r²SCAN run on TiTa6Ru2 (C2/m, no. 12) finished: interband ε2 at 3 eV = 20, interband ε2 at 5 eV = 14
r²SCAN run on AgPbPuO5 (C2/c, no. 15) finished: total magnetic moment per atom = 0.00 μ_B/atom
r²SCAN run on MgZn10Ga2 (Fmmm, no. 69) finished: ε′(633 nm) = -40, imaginary dielectric function ε2(633 nm) = 28
r²SCAN run on Bi6ZnO8(SO4)2 (C2, no. 5) finished: mh at 15° to [001] = 2.0 m0, valence-band hole effective mass at an angle of 15° to the reciprocal axis a* = 4.0 m0, b-axis hole mass mh,b = 12 m0
r²SCAN run on AgAu5 (P-62m, no. 189) finished: Ag 4d PDOS at EF (states/eV/Ag atom) = 0.050, Au 5d PDOS at EF (states/eV/Au atom) = 0.080
r²SCAN run on La2Ni4InSn3 (P-4m2) finished: EFG Vzz (La) = 4.27 ×10²¹ V/m², La quadrupolar asymmetry parameter ηQ = 0.33, size of the La NMR quadrupolar coupling CQ = 21.3 MHz, maximum lanthanum nuclear quadrupole resonance (NQR) frequency = 4.51 MHz, EFG Vzz (In) = -6.33 ×10²¹ V/m², In quadrupolar asymmetry parameter ηQ = 0.00
r²SCAN run on Ti3NbRh2 (P4/mmm, no. 123) finished: bare plasma frequency ωpl = 4.04 eV, root-mean-square Fermi velocity = 3.72 ×10⁵ m/s, ρλ = 12.1 ×10⁻¹⁶ Ω m², minimum unscreened plasma frequency = 2.41 eV, plasma frequency along the direction where it is highest = 4.64 eV, ρλ product along the best axis = 9.31 ×10⁻¹⁶ Ω m²
r²SCAN+U run on RbCr5O8 (C2/m, no. 12) finished: b-axis hole mass mh,b = 3.1 m0, mh* at 24° from [101] = 4.3 m0